[r²SCAN] Sm2Ge2O7 (samarium digermanate) (space group Fd-3m): D_calc = 7.27 g/cm³
[r2SCAN+rVV10] Na3AgTe2 (space group Ibam): D_calc = 3.80 g/cm³, energy relative to competing phases = 62 meV per atom, cohesive energy = 2.74 eV atom⁻¹
[r²SCAN] Os3IrSi4 (space group R3): D_calc = 13.37 g/cm³, energy relative to competing phases = 97 meV per atom, cohesive energy = 6.64 eV atom⁻¹, DOS at the Fermi level = 0.42 per eV per atom
[r2SCAN+rVV10] Si3As4O12 (space group R3c): D_calc = 3.09 g/cm³, energy relative to competing phases = 102 meV per atom, cohesive energy = 5.21 eV atom⁻¹
[r2SCAN+rVV10] BaCdSiS4 (space group Ama2): D_calc = 3.74 g/cm³, energy relative to competing phases = 6 meV per atom, cohesive energy = 4.32 eV atom⁻¹
[r2SCAN+rVV10] LiGa6Si (space group Cmc21): D_calc = 4.64 g/cm³, energy relative to competing phases = 22 meV per atom, cohesive energy = 3.18 eV atom⁻¹
[r2SCAN+rVV10] LiCa7Y2BiS4F16 (space group I4mm): D_calc = 4.01 g/cm³, energy relative to competing phases = 25 meV per atom, cohesive energy = 5.41 eV atom⁻¹
[r2SCAN+rVV10] Na2CdSnS4 (space group Pmn21): D_calc = 3.17 g/cm³, energy relative to competing phases = 58 meV per atom, cohesive energy = 3.35 eV atom⁻¹
[r²SCAN] CrOs3B8 (space group P63/mmc): D_calc = 11.27 g/cm³, energy relative to competing phases = -43 meV per atom, cohesive energy = 6.73 eV atom⁻¹, DOS at the Fermi level = 0.16 per eV per atom
[r²SCAN] ZnGeN2 (space group Pca21): D_calc = 6.05 g/cm³, energy relative to competing phases = -227 meV per atom, cohesive energy = 4.04 eV atom⁻¹
[r²SCAN] RbWN2 (space group Fd-3m): D_calc = 6.03 g/cm³, energy relative to competing phases = 68 meV per atom, cohesive energy = 5.12 eV atom⁻¹, DOS at the Fermi level = 0.39 per eV per atom
[r²SCAN] Sr2Fe2O5 (space group Ima2): D_calc = 5.03 g/cm³, energy relative to competing phases = -6 meV per atom, cohesive energy = 5.39 eV atom⁻¹
[r²SCAN] Zr3SiC2 (space group P63/mmc), no spin: D_calc = 5.93 g/cm³, cohesive energy = 7.07 eV atom⁻¹, DOS at the Fermi level = 0.282 per eV per atom
[r²SCAN] BaLaY3Si3O13 (space group P-1): D_calc = 5.00 g/cm³, energy relative to competing phases = 13 meV per atom, cohesive energy = 6.84 eV atom⁻¹
[r²SCAN] Sr2C12HF (space group P-6m2): D_calc = 3.28 g/cm³, energy relative to competing phases = 13 meV per atom, cohesive energy = 6.62 eV atom⁻¹, DOS at the Fermi level = 0.18 per eV per atom
[GGA-PBEsol] BaAg8 (space group Imm2): D_calc = 8.47 g/cm³, energy relative to competing phases = 72 meV per atom, DOS at the Fermi level = 0.32 per eV per atom
[r²SCAN] Fe2AlSi (space group Fm-3m): D_calc = 6.48 g/cm³, energy relative to competing phases = 33 meV per atom, cohesive energy = 4.64 eV atom⁻¹, DOS at the Fermi level = 0.63 per eV per atom
[r²SCAN] Cs2Au5In8 (space group P3m1): D_calc = 8.12 g/cm³, energy relative to competing phases = 37 meV per atom, cohesive energy = 2.81 eV atom⁻¹, DOS at the Fermi level = 0.34 per eV per atom
[PBE0] Sr4Be2Al6O3(BO3)8 (space group R32): D_calc = 2.62 g/cm³, energy relative to competing phases = 34 meV per atom
[vdW-DF3-opt2] Ta2In2CS2 (space group R-3m): D_calc = 8.51 g/cm³, energy relative to competing phases = 26 meV per atom, DOS at the Fermi level = 0.36 per eV per atom
[r2SCAN+rVV10] Zn4Al2Te5 (space group I41/amd): D_calc = 5.05 g/cm³, energy relative to competing phases = 78 meV per atom, cohesive energy = 2.83 eV atom⁻¹
[r²SCAN] Y2ZrB6 (space group P6/mmm): D_calc = 5.38 g/cm³, energy relative to competing phases = 5 meV per atom, cohesive energy = 6.44 eV atom⁻¹, DOS at the Fermi level = 0.26 per eV per atom
[r²SCAN] AgSi2AsP2 (space group Cc): D_calc = 4.13 g/cm³, cohesive energy = 3.73 eV atom⁻¹
[r²SCAN] WGe2 (tungsten digermanide) (space group Pnma), spin polarization neglected: D_calc = 11.58 g/cm³, cohesive energy = 5.17 eV atom⁻¹, DOS at the Fermi level = 0.111 per eV per atom; vs measured: WGe2 (MoSi2 type, I4/mmm): density 12.1 g/cm³ (X-ray density, Ge-rich limit of homogeneity range, X-ray powder diffraction)